Calculated properties

Ba3Sc2O5S (space group P4/mmm, tetragonal), Ba_{i} diffusion, ion charge: 2, path: the easiest
functional: r2SCAN on a learned potential's paths
migration energy: 0.12 eV

Sr4MgFe3O12 (space group Im-3m, cubic), (100) surface plane, top layer O, then Sr4O2 and, on the other side, top layer MgFe3O8, then O
functional: DFT-r2SCAN
mean E_surf: 1.16 J m⁻²
directionally averaged mean tensile surface stress f: 2.3 N/m